DFT results

Within r2SCAN, neutral interstitial tellurium (Teᵢ) in Pb₃SnSeTe₃ in Pmm2 (32-atom host supercell) is found to have a largest atomic shift in the host crystal of 4.381 Å.

Within LDA, Ca₂Co₄Ga₅Ge in P1 (two widely spaced dopants) is found to have a density of states within about 0.4 eV of the Fermi energy of 0.647 states/eV per atom.

Within optB88-vdW, Sc substituting for Hf in HfAuCu4 in F-43m (1 in 4) is found to have a density of states within about 0.4 eV of the Fermi energy of 0.443 states/eV per atom.

Na₃Ba₃AsSb₂ in P6̄2m was studied in r2SCAN, where its lattice parameter a equals 8.419 Å and its unit cell dimension c equals 4.981 Å.

Within r2SCAN, Y₃Au₂Ga in P4/mmm is found to have an incompressibility of 84 GPa.

Ti5Cu3 in Im-3m was studied in PBEsol, where its VRH shear modulus G equals 24.54 GPa, its modulus of elasticity (Hill average) equals 69.45 GPa, its single-crystal elastic constant C11 equals 153.5 GPa, its single-crystal elastic constant C12 equals 126.8 GPa, its single-crystal elastic constant C44 equals 36.87 GPa and its highest Γ-point phonon frequency of the simulation cell equals 236.9 cm-1.

A neutral silicon vacancy (VSi) in Mg₃RhAl₃Si₂ in P31m (54-atom host supercell) was studied in r2SCAN, where its mean outward relaxation of the nearest neighbours around the defect equals 0.009 Å and its largest atomic shift in the host crystal equals 0.056 Å.

Sr3V2O8 in R-3m was studied in r2SCAN (remark: doubtful), where its harmonic average of the effective mass of holes over crystal directions equals 2.172 mₑ.